DFT results

According to r²SCAN, vanadium cobalt boride (VCoB8) (P21212) has a formation enthalpy of -0.2 eV atom⁻¹.
According to r2SCAN+rVV10, bismuth gallium zirconium oxide (BiGaZrO5) (Cc) has a formation enthalpy of -2.5 eV atom⁻¹.
According to r²SCAN, lithium beryllium phosphide (LiBe4P3) (R-3m) has a formation enthalpy of -0.4 eV atom⁻¹.
According to r2SCAN+rVV10, CuNiFeKrS4 (P21/m) has a formation enthalpy of -0.3 eV atom⁻¹.